Calculated properties

SnPbZrTiO6 (space group Pmm2)
functional: PBEsol
mean Sn–neighbor distance (8 nearest neighbors): 2.630 Å